DFT results

| compound | space group | system | theory | remark | result |
|---|---|---|---|---|---|
| Sn₂Ca₂SrBa | Pmn2₁, #31 | - | HSE06 | - | E_f -0.75 eV/atom |
| BiSbGa₂O₆ | Cm, #8 | - | HSE06 | - | E_f -1.56 eV/atom |
| (112̄0)-oriented Hf₃N surface | P6₃22, #182 | 11.0 Å thick film | r2SCAN | - | average nearest-neighbor distance 2.185 angstrom; film thickness (nucleus to nucleus) 9.813 angstrom; minimum atomic pair distance r_min 2.069 angstrom |
| Ni₃Co₂Mo₂Si₈ | R3m, #160 | - | r2SCAN+SOC | - | DOS within ~0.4 eV of E_F 0.434 states/eV per atom |
| KYRuH6 | F-43m | neutral Y vacancy, 72-atom cell | HSE06 | - | mean outward displacement of first-shell atoms from the defect site 0.280 angstrom; maximum host-atom displacement 0.363 angstrom |
| (101̄0)-oriented GaPdMg surface | P6̄2m, #189 | 14.9 Å thick film | SOGGA | doubtful: it includes the strain energy of another functional's geometry | γ_surf 1.28 J m⁻² |
| Zn₃Mg₂SSe₄ | R3m, #160 | neutral Mg vacancy (site 2 of 2), 40 atoms per supercell | DD-r2SCANH | - | theoretical widest DOS gap near the Fermi level E_F 2.031 eV; theoretical HOMO-LUMO gap 0.428 eV; total magnetization of the cell 2 μ_B; largest local magnetic moment (spin contribution) 0.360 μ_B |
| Zr₄Hf₃CN₆ | P1, #1 | - | HISS | - | DOS within ~0.4 eV of E_F 0.237 states/eV per atom |
| Zr3MoC2N2 | Cm | - | r2SCAN | - | mean atomic volume 12.0 Å³ per atom |
| NbMo3Cu2Al6 | P3m1 | - | PBEsol | - | DOS within ~0.4 eV of E_F 0.436 states/eV per atom; energy of mixing ΔE_mix (reference states: Nb₂CuAl₃ and Mo₂CuAl₃, both in space group P63/mmc) -6.829 meV/atom |
| Ca2Cu4Ga3Si | P-4m2 | Au substituting for Cu (site 1 of 3), 12.5% Au | r2SCAN | - | a-axis length 4.133 angstrom; lattice parameter c 10.16 angstrom; mean dopant-site bond length (CN = 4) 2.558 angstrom; lattice volume change on a per-atom basis 1.724 % |
| (010)-oriented CoZrSi surface | P2₁/m, #11 | 3.8 Å thick film | r2SCAN | - | workfunction 3.20 eV |
| Cu₉Ag | C2/m, #12 | - | PBEsol | - | DOS within ~0.2 eV of E_F 0.301 states/eV per atom |
| AlOsMoLi | F4̄3m, #216 | - | MACE-MPA-0 (machine-learned potential) | - | v_L (polycrystal) 6.006 km/s; v_t (polycrystal) 3.164 km/s; Debye temperature from elastic wave velocities 438.8 K |
| InPd₂Np₂ | P4/mbm, #127 | Ga replacing In, 1-in-6 replacement | HSE06 | not the ground state; doubtful: the cells may be in different spin or electronic states, so their differences needn't come from the stated change | DOS within ~0.4 eV of E_F 0.493 states/eV per atom; spin polarization near the Fermi level 8.94 %; total magnetization of the cell 49 μ_B |
| Sn2GeSi9 | P3m1 | neutral Sn vacancy (next to 3 Ge and 1 Si), 48-atom cell | HSE06 | - | DOS within ~0.4 eV of E_F 0.145 states/eV per atom |
| (010)-oriented Ag₂Mg₅Ca surface | Immm, #71 | 8.7 Å thick film | PBEsol | - | γ_surf 0.80 J m⁻² |
| HgCu₂SiSTe₃ | Cm, #8 | Bi replacing Hg, 1-in-4 replacement | HSE06 | - | theoretical widest DOS gap near the Fermi level E_F 0.692 eV; theoretical HOMO-LUMO gap 0.000 eV |
| Sn₂NiAuPd | P3m1, #156 | Bi replacing Sn (next to 3 Ni and 3 Pd), 1-in-12 replacement | AM05 | - | DOS within ~0.4 eV of E_F 0.389 states/eV per atom |
| Hf₃C₂Sn | P6₃/mmc, #194 | neutral Sn vacancy, pure-element reservoirs, 36-atom supercell | HSE06 | doubtful: it includes the strain energy of another functional's geometry | formation energy 2.71 eV |
| Sc₃BC₃ | P4/mmm, #123 | - | SevenNet-l3i5 (machine-learned potential) | - | mean atomic volume 12.4 Å³ per atom |
| MgHgI2 | R-3m | (11-20) surface, 12.3 Å film | r2SCAN+rVV10 | - | theoretical band gap 1.78 eV |
| AuRb₂Cs₃Sb₂ | R3̄m, #166 | - | HSE06 | - | theoretical band gap 1.49 eV |
| Bi₄BaO₆Cl₂ | I4/mmm, #139 | neutral Bi vacancy (site 1 of 2), pure-element reservoirs, 26-atom supercell | vdW-DF2 | doubtful: it includes the strain energy of another functional's geometry | formation energy 3.42 eV |